First-principles data

SiH4* on Si-terminated C54-TiSi2(111); detailed balance with unit sticking on r2SCAN+rVV10//rev-vdW-DF2 (remark: the same calculation in rev-vdW-DF2 missed its lab check on binding energies; a pose with a barely broken bond is lower; some starts fell apart, so it may be short-lived); common logarithm of the desorption rate coefficient k_des in s⁻¹ at 200 °C 11.8; common logarithm of the desorption rate coefficient k_des in s⁻¹ at 300 °C 11.9; common logarithm of the desorption rate coefficient k_des in s⁻¹ at 400 °C 12.0
Ir(211) with adsorbed C2H2; detailed balance with unit sticking on r2SCAN+rVV10//rev-vdW-DF2 (remark: the same calculation in rev-vdW-DF2 missed its lab check on binding energies); common logarithm of the desorption rate coefficient k_des in s⁻¹ at 200 °C -22.6; common logarithm of the desorption rate coefficient k_des in s⁻¹ at 300 °C -15.7; common logarithm of the desorption rate coefficient k_des in s⁻¹ at 400 °C -10.8
Cu(P(CH3)3)(acac) adsorbed on Cu(111), acac: acetylacetonate; detailed balance with unit sticking on rev-vdW-DF2 (remark: this method missed its lab check on binding energies); common logarithm of the desorption rate coefficient k_des in s⁻¹ at 200 °C -0.5; common logarithm of the desorption rate coefficient k_des in s⁻¹ at 300 °C 2.7; common logarithm of the desorption rate coefficient k_des in s⁻¹ at 400 °C 5.0
AlH3(N(CH3)3) adsorbed on Al-terminated θ-CuAl2(001); detailed balance with unit sticking on rev-vdW-DF2 (remark: this method missed its lab check on binding energies); common logarithm of the desorption rate coefficient k_des in s⁻¹ at 200 °C -0.1; common logarithm of the desorption rate coefficient k_des in s⁻¹ at 300 °C 3.0; common logarithm of the desorption rate coefficient k_des in s⁻¹ at 400 °C 5.1
adsorbed SiI3OH on Si-terminated tetragonal WSi2(112); detailed balance with unit sticking on r2SCAN+rVV10//rev-vdW-DF2 (remark: the same calculation in rev-vdW-DF2 missed its lab check on binding energies); common logarithm of the desorption rate coefficient k_des in s⁻¹ at 200 °C 9.2; common logarithm of the desorption rate coefficient k_des in s⁻¹ at 300 °C 10.7; common logarithm of the desorption rate coefficient k_des in s⁻¹ at 400 °C 11.7
Si-terminated MoSi2(10-11) slab (hexagonal bulk structure) with SiBr2I2 adsorbed; detailed balance with unit sticking on rev-vdW-DF2 (remark: this method missed its lab check on binding energies); common logarithm of the desorption rate coefficient k_des in s⁻¹ at 200 °C 11.0; common logarithm of the desorption rate coefficient k_des in s⁻¹ at 300 °C 12.1; common logarithm of the desorption rate coefficient k_des in s⁻¹ at 400 °C 12.8
SiHF3 adsorbed on the Si-terminated Mo5Si3(110) surface; detailed balance with unit sticking on r2SCAN+rVV10//rev-vdW-DF2 (remark: the same calculation in rev-vdW-DF2 missed its lab check on binding energies; some starts fell apart, so it may be short-lived); common logarithm of the desorption rate coefficient k_des in s⁻¹ at 200 °C 12.7; common logarithm of the desorption rate coefficient k_des in s⁻¹ at 300 °C 13.0; common logarithm of the desorption rate coefficient k_des in s⁻¹ at 400 °C 13.2
Ru(0001) with adsorbed BHCl2; detailed balance with unit sticking on RPBE//rev-vdW-DF2 (remark: the same calculation in rev-vdW-DF2 missed its lab check on binding energies); common logarithm of the desorption rate coefficient k_des in s⁻¹ at 200 °C 6.2; common logarithm of the desorption rate coefficient k_des in s⁻¹ at 300 °C 8.1; common logarithm of the desorption rate coefficient k_des in s⁻¹ at 400 °C 9.3
O2 adsorbed on Ti5Si3(0001) exposing both Si and Ti atoms; detailed balance with unit sticking on optB88-vdW//rev-vdW-DF2 (remark: the same calculation in rev-vdW-DF2 missed its lab check on binding energies; the program warned about an electronic state; some starts fell apart, so it may be short-lived); common logarithm of the desorption rate coefficient k_des in s⁻¹ at 200 °C -9.6; common logarithm of the desorption rate coefficient k_des in s⁻¹ at 300 °C -5.1; common logarithm of the desorption rate coefficient k_des in s⁻¹ at 400 °C -2.0
C6H6 adsorbed on Rh(211); detailed balance with unit sticking on rev-vdW-DF2 (remark: this method missed its lab check on binding energies); common logarithm of the desorption rate coefficient k_des in s⁻¹ at 200 °C -9.5; common logarithm of the desorption rate coefficient k_des in s⁻¹ at 300 °C -4.9; common logarithm of the desorption rate coefficient k_des in s⁻¹ at 400 °C -1.7
Mo(111) with adsorbed MoCl3; detailed balance with unit sticking on RPBE//rev-vdW-DF2 (remark: the same calculation in rev-vdW-DF2 missed its lab check on binding energies; some starts fell apart, so it may be short-lived); common logarithm of the desorption rate coefficient k_des in s⁻¹ at 200 °C -40.9; common logarithm of the desorption rate coefficient k_des in s⁻¹ at 300 °C -30.6; common logarithm of the desorption rate coefficient k_des in s⁻¹ at 400 °C -23.4
RhF4 adsorbed on RhAl(110) exposing both Al and Rh atoms; detailed balance with unit sticking on optB88-vdW//rev-vdW-DF2 (remark: the same calculation in rev-vdW-DF2 missed its lab check on binding energies); common logarithm of the desorption rate coefficient k_des in s⁻¹ at 200 °C -53.9; common logarithm of the desorption rate coefficient k_des in s⁻¹ at 300 °C -41.4; common logarithm of the desorption rate coefficient k_des in s⁻¹ at 400 °C -32.5
NH3* on the N-terminated ε-TaN(10-11) surface; detailed balance with unit sticking on r2SCAN+rVV10//rev-vdW-DF2 (remark: the same calculation in rev-vdW-DF2 missed its lab check on binding energies); common logarithm of the desorption rate coefficient k_des in s⁻¹ at 200 °C -2.9; common logarithm of the desorption rate coefficient k_des in s⁻¹ at 300 °C 0.2; common logarithm of the desorption rate coefficient k_des in s⁻¹ at 400 °C 2.5
CH2CNH adsorbed on NiSi(111) exposing both Ni and Si atoms; detailed balance with unit sticking on r2SCAN+rVV10//rev-vdW-DF2 (remark: the same calculation in rev-vdW-DF2 missed its lab check on binding energies); common logarithm of the desorption rate coefficient k_des in s⁻¹ at 200 °C -11.9; common logarithm of the desorption rate coefficient k_des in s⁻¹ at 300 °C -6.5; common logarithm of the desorption rate coefficient k_des in s⁻¹ at 400 °C -2.8
SiH2F2 adsorbed on Ru/Si-terminated CsCl-type RuSi(110); detailed balance with unit sticking on RPBE//rev-vdW-DF2 (remark: the same calculation in rev-vdW-DF2 missed its lab check on binding energies; some starts fell apart, so it may be short-lived); common logarithm of the desorption rate coefficient k_des in s⁻¹ at 200 °C 7.0; common logarithm of the desorption rate coefficient k_des in s⁻¹ at 300 °C 8.7; common logarithm of the desorption rate coefficient k_des in s⁻¹ at 400 °C 9.9
CH2CHCCH(ads) on PtSi(011) (b < a < c setting) with outermost Si layer; detailed balance with unit sticking on r2SCAN+rVV10//rev-vdW-DF2 (remark: the same calculation in rev-vdW-DF2 missed its lab check on binding energies); common logarithm of the desorption rate coefficient k_des in s⁻¹ at 200 °C -16.0; common logarithm of the desorption rate coefficient k_des in s⁻¹ at 300 °C -9.9; common logarithm of the desorption rate coefficient k_des in s⁻¹ at 400 °C -5.7
I2 adsorbed on the Si-terminated NbSi2(10-12) surface; detailed balance with unit sticking on rev-vdW-DF2 (remark: this method missed its lab check on binding energies; some starts fell apart, so it may be short-lived); common logarithm of the desorption rate coefficient k_des in s⁻¹ at 200 °C 8.0; common logarithm of the desorption rate coefficient k_des in s⁻¹ at 300 °C 9.2; common logarithm of the desorption rate coefficient k_des in s⁻¹ at 400 °C 10.0
HCHO adsorbed on Si-terminated TaSi2(10-12); detailed balance with unit sticking on optB88-vdW//rev-vdW-DF2 (remark: the same calculation in rev-vdW-DF2 missed its lab check on binding energies; the surface itself rearranges); common logarithm of the desorption rate coefficient k_des in s⁻¹ at 200 °C -3.1; common logarithm of the desorption rate coefficient k_des in s⁻¹ at 300 °C 0.4; common logarithm of the desorption rate coefficient k_des in s⁻¹ at 400 °C 2.9
NiCp2 adsorbed on Ni(111); detailed balance with unit sticking on rev-vdW-DF2 (remark: this method missed its lab check on binding energies); common logarithm of the desorption rate coefficient k_des in s⁻¹ at 200 °C -1.2; common logarithm of the desorption rate coefficient k_des in s⁻¹ at 300 °C 2.0; common logarithm of the desorption rate coefficient k_des in s⁻¹ at 400 °C 4.2
CH3NCH2 adsorbed on Al/Ir-terminated IrAl(110); detailed balance with unit sticking on rev-vdW-DF2 (remark: this method missed its lab check on binding energies); common logarithm of the desorption rate coefficient k_des in s⁻¹ at 200 °C 1.4; common logarithm of the desorption rate coefficient k_des in s⁻¹ at 300 °C 4.3; common logarithm of the desorption rate coefficient k_des in s⁻¹ at 400 °C 6.3
CO2 adsorbed on the Al-terminated Al3Ta(110) surface; detailed balance with unit sticking on optB88-vdW//rev-vdW-DF2 (remark: the same calculation in rev-vdW-DF2 missed its lab check on binding energies); common logarithm of the desorption rate coefficient k_des in s⁻¹ at 200 °C 5.7; common logarithm of the desorption rate coefficient k_des in s⁻¹ at 300 °C 7.6; common logarithm of the desorption rate coefficient k_des in s⁻¹ at 400 °C 8.9
H2(ads) on TiSi(210) (Si-term., b < c < a); detailed balance with unit sticking on optB88-vdW//rev-vdW-DF2 (remark: the same calculation in rev-vdW-DF2 missed its lab check on binding energies); common logarithm of the desorption rate coefficient k_des in s⁻¹ at 200 °C 11.6; common logarithm of the desorption rate coefficient k_des in s⁻¹ at 300 °C 12.1; common logarithm of the desorption rate coefficient k_des in s⁻¹ at 400 °C 12.4
SiF2I2 on Ni-terminated delta-Ni2Si(100) (axes b < a < c); detailed balance with unit sticking on rev-vdW-DF2 (remark: this method missed its lab check on binding energies); common logarithm of the desorption rate coefficient k_des in s⁻¹ at 200 °C 2.6; common logarithm of the desorption rate coefficient k_des in s⁻¹ at 300 °C 5.1; common logarithm of the desorption rate coefficient k_des in s⁻¹ at 400 °C 6.8
CH3CH(CH3)OH adsorbed on Al-terminated Al3Ti(110); detailed balance with unit sticking on r2SCAN+rVV10//rev-vdW-DF2 (remark: the same calculation in rev-vdW-DF2 missed its lab check on binding energies); common logarithm of the desorption rate coefficient k_des in s⁻¹ at 200 °C 7.4; common logarithm of the desorption rate coefficient k_des in s⁻¹ at 300 °C 8.9; common logarithm of the desorption rate coefficient k_des in s⁻¹ at 400 °C 9.9